Sr2Pd (I4/mmm), Au substituting for Pd, 1 in 9
functional: PBEsol
substitutional energy: -0.36 eV

V₄Ta₃HfC₈ (Pm), substitutional niobium on the vanadium site (site 2 of 4), on 1 of 8 sublattice sites
functional: PBEsol
remark: doubtful: two programs disagree under PBEsol
substitutional energy: -0.25 eV

TaHf₂S₄Se₂ (P3m1), substitutional yttrium on the tantalum site, on 1 of 4 sublattice sites
functional: HSE06
remark: doubtful: it includes the strain energy of another functional's geometry
substitutional energy: -2.90 eV

SrTi4O8 (R-3m), Y substituting for Sr, 1 in 4
functional: r2SCAN
substitutional energy: 0.00 eV

AlGaSrS₄ (P4/nbm), substitutional tin on the aluminum site, on 1 of 4 sublattice sites
functional: PET-OMat-S (machine-learned potential)
substitutional energy: 2.90 eV

Cu3AsS4 (I-42m), Se substituting for Cu (site 1 of 2), 1 in 12
functional: HSE06
remark: doubtful: a missing or small moment may come from starting with too little spin, or none
substitutional energy: 3.07 eV

antiperovskite InSc₃N (Pm3̄m), substitutional lead on the indium site, on 1 of 7 sublattice sites
functional: r2SCAN
substitutional energy: 0.27 eV

In₇AgBa₂ (C222), substitutional zinc on the indium site (site 1 of 5), on 1 of 21 sublattice sites
functional: HSE06
substitutional energy: 0.29 eV

omega-tungsten diboride, substitutional selenium on the boron site (site 3 of 3), on 1 of 32 sublattice sites
functional: PBEsol
substitutional energy: 4.49 eV

HgCd₃S₄ (P4̄m2), substitutional iodine on the sulfur site (next to 4 Cd), on 1 of 16 sublattice sites
functional: r2SCAN+D3(BJ)
substitutional energy: 1.15 eV

Cs2AgAuCl6 (I4/mmm), I substituting for Cl (next to 1 Ag), 1 in 24
functional: PBEsol
substitutional energy: 0.64 eV

Sr₅As₃H (P6₃/mcm), substitutional sulfur on the arsenic site, on 1 of 12 sublattice sites
functional: PBEsol
substitutional energy: -0.51 eV

WC-type NbN (P-6m2), Co substituting for Nb, 1 in 18
functional: PBEsol
substitutional energy: 3.50 eV

TaTiSr₂O₆ (Fm3̄m), substitutional lanthanum on the strontium site, on 1 of 8 sublattice sites
functional: r2SCAN
remark: doubtful
substitutional energy: 0.21 eV

Sc2RuBi (P4/mmm), Hf substituting for Sc, 1 in 16
functional: r2SCAN+rVV10
remark: doubtful: it includes the strain energy of another functional's geometry
substitutional energy: 0.51 eV

Al₅Ga₅CdO₁₆ (Cm), substitutional zinc on the gallium site (site 3 of 4), on 1 of 5 sublattice sites
functional: r2SCAN
substitutional energy: 2.97 eV

Cu3Au-type Pt₃Ti, substitutional silver on the titanium site, on 1 of 8 sublattice sites
functional: HSE06
remark: doubtful
substitutional energy: 2.71 eV

β-Y2Si2O7 (C2/m), Sc substituting for Y, 1 in 6
functional: rSCAN
remark: doubtful: it includes the strain energy of another functional's geometry
substitutional energy: 0.44 eV

BiSnAg (F4̄3m), substitutional calcium on the silver site, on 1 of 8 sublattice sites
functional: r2SCAN
substitutional energy: -1.02 eV

A15 niobium-germanium, substitutional potassium on the niobium site, on 1 of 24 sublattice sites
functional: SevenNet-0 (machine-learned potential)
substitutional energy: 4.24 eV

In₅P₃As₂ (C2/m), substitutional germanium on the phosphorus site (site 2 of 2), on 1 of 9 sublattice sites
functional: PET-OMAD-S (machine-learned potential)
substitutional energy: 0.56 eV

Ba₂HgSbBi (Cmc2₁), substitutional selenium on the antimony site, on 1 of 6 sublattice sites
functional: SCAN+rVV10
remark: doubtful: it includes the strain energy of another functional's geometry
substitutional energy: -1.81 eV

In₃NP₂ (Cm), substitutional arsenic on the nitrogen site (site 2 of 2), on 1 of 6 sublattice sites
functional: SCAN+rVV10
remark: doubtful: it includes the strain energy of another functional's geometry
substitutional energy: -0.71 eV

ZnSrSb₂ (P4/nmm), substitutional calcium on the strontium site, on 1 of 8 sublattice sites
functional: MS1
remark: doubtful: it includes the strain energy of another functional's geometry
substitutional energy: 0.31 eV